First-principles data

With r2SCAN+rVV10, we obtain for the (010) WVNaRb<sub>4</sub>O<sub>4</sub>F<sub>8</sub> surface (No. 8) a surface energy of 0.42 J/m².

With DFT-r2SCAN, we obtain for the (301) Na<sub>13</sub>K<sub>2</sub> surface (No. 136) a surface energy of 0.20 J/m².

Calculations on the (015) AlGaNb surface (No. 44) with DFT-r2SCAN yield a surface energy of 1.34 J/m².

With r2SCAN+rVV10, we obtain for the (100) surface of Li7BiS2 (P41212) (another cut) a surface energy of 0.61 J/m².

Calculations on the (001) ordered In<sub>0.75</sub>Ga<sub>0.25</sub>P surface (No. 115) with r2SCAN+rVV10 yield a surface energy of 1.08 J/m².

Calculations on the (3-1-21) Al<sub>4</sub>Au<sub>3</sub>Pt surface (No. 146) with DFT-r2SCAN yield a surface energy of 0.90 J/m².

With DFT-r2SCAN, we obtain for the (201) Ga<sub>9</sub>Mn<sub>2</sub> surface (No. 14) (remark: perhaps lowered by a distortion) a surface energy of 0.83 J/m².

With r2SCAN+rVV10, we obtain for the (0001) 2H-molybdenum(IV) sulfide surface a surface energy of 0.19 J/m².

Calculations on the (110) RuNiP surface (No. 216) (NSP calculation) with DFT-r2SCAN yield a surface energy of 1.98 J/m².

With DFT-r2SCAN, we obtain for the (310) Mn<sub>5</sub>Si surface (No. 12) a surface energy of 1.64 J/m².

Calculations on the (10-11) Cu<sub>3</sub>TaPo<sub>3</sub>Se surface (No. 160) with DFT-r2SCAN (remark: may be polar) yield a surface energy of 0.49 J/m².

Calculations on the (20-25) Co<sub>3</sub>MnTaSc surface (No. 160) with DFT-r2SCAN yield a surface energy of 2.39 J/m².

Calculations on the (130) Ag<sub>2</sub>Pt surface (No. 63) with r2SCAN+rVV10 yield a surface energy of 1.47 J/m².

Calculations on the (211) In<sub>7</sub>Au<sub>3</sub> surface (No. 229) with DFT-r2SCAN yield a surface energy of 0.51 J/m².

With DFT-r2SCAN, we obtain for the (100) surface of Lu4Rh7Ge6 (Im-3m) a surface energy of 1.90 J/m².

Calculations on the (01-13) Cu<sub>2</sub>CaSe<sub>2</sub> surface (No. 164) with DFT-r2SCAN yield a surface energy of 0.38 J/m².